[r²SCAN+rVV10 on rescaled rev-vdW-DF2 geometries] Mg_Si defect 0.5 Å beneath the Si/Ti-terminated (131) surface of C54 TiSi2, axes a < b < c (remark: the same calculation in rev-vdW-DF2 missed its lab check on pure metals): Mg_Si defect formation energy with chemical potentials from solid Mg and solid Si = 0.42 eV, energy of segregation from the corresponding site 4.6 Å deep to this site (negative if favorable) = -1.17 eV
[BEEF-vdW on rescaled rev-vdW-DF2 geometries] Si at one Ti site 2.2 Å deep in the TiN(100) slab (remark: the same calculation in rev-vdW-DF2 missed its lab check on pure metals; run without spin, though it may be magnetic): Si_Ti defect formation energy with chemical potentials from solid Si and solid Ti = 3.89 eV